{"compound": "clean (110) facet of W", "system": "MoO2Br2 adsorbed on a full inhibitor layer of (dimethylamino)trimethylsilane (bound by SiMe3(NMe2) → SiC5H14N* + ½ H2; 2.0 per nm²), 1.48 nm² supercell", "method": "transition-state theory on optB88-vdW//r²SCAN+rVV10", "remark": "not checked against measurements; with estimated vibrations", "Arrhenius activation energy of molecular desorption (400 °C) [eV]": 3.91, "log10 of the rate constant of molecular desorption in s⁻¹ (250 °C)": -18.6, "log10 of the rate constant of molecular desorption in s⁻¹ (400 °C)": -10.1, "log10 of the rate constant of molecular desorption in s⁻¹ (550 °C)": -4.8}
{"compound": "clean (0001) facet of Ru", "system": "bis(cyclopentadienyl)dimethylhafnium adsorbed on a full inhibitor layer of bis(dimethylamino)dimethylsilane (bound by SiMe2(NMe2)2 → SiC6H17N2* + ½ H2; 1.9 per nm²), 1.57 nm² supercell", "method": "transition-state theory on r²SCAN+rVV10", "remark": "not checked against measurements; with estimated vibrations", "Arrhenius activation energy of molecular desorption (250 °C) [eV]": 0.57, "log10 of the prefactor of molecular desorption in s⁻¹ (250 °C)": 17.8, "log10 of the rate constant of molecular desorption in s⁻¹ (150 °C)": 11.0, "log10 of the rate constant of molecular desorption in s⁻¹ (250 °C)": 12.3}
{"compound": "clean TiN (100) facet", "system": "RuO4 adsorbed on a full inhibitor layer of octylphosphonic acid (bound by OctPO3H2 → PC8H18O3* + ½ H2; 5.0 per nm²), 1.78 nm² supercell", "method": "transition-state theory on optB88-vdW//r²SCAN+rVV10", "remark": "not checked against measurements; its electronic state is in doubt; with estimated vibrations", "Arrhenius activation energy of molecular desorption (250 °C) [eV]": 4.25, "log10 of the rate constant of molecular desorption in s⁻¹ (150 °C)": -32.9, "log10 of the rate constant of molecular desorption in s⁻¹ (250 °C)": -23.2, "log10 of the rate constant of molecular desorption in s⁻¹ (350 °C)": -16.6}
{"compound": "OH-terminated amorphous HfO2 (6.7 OH nm⁻²)", "system": "tricarbonyl(cycloheptatriene)molybdenum adsorbed, 1.19 nm² supercell", "method": "transition-state theory on optB88-vdW//r²SCAN+rVV10", "remark": "not checked against measurements; one patch of a glass that a learned potential made", "Arrhenius activation energy of molecular desorption (250 °C) [eV]": 1.18, "log10 of the rate constant of molecular desorption in s⁻¹ (150 °C)": 4.2, "log10 of the rate constant of molecular desorption in s⁻¹ (250 °C)": 7.0, "log10 of the rate constant of molecular desorption in s⁻¹ (350 °C)": 8.8, "log10 of the rate constant of molecular desorption in s⁻¹ (450 °C)": 10.1}